Simulation summary

| compound | space group | system | theory | remark | result |
|---|---|---|---|---|---|
| ReMo2TaSe8 | Pmm2 | neutral selenium monovacancy (next to 2 Mo and 1 Re), 24-atom simulation cell | r2SCAN+rVV10 | doubtful | spin polarization P close to the Fermi level -5.30 %; net spin magnetic moment per cell 0.808 μ_B |
| TlCo2Se2 | I4/mmm | (101) surface, 3.6 Å thin film | HSE | doubtful | spin polarization P close to the Fermi level 26.13 %; maximum local spin moment 2.120 μ_B |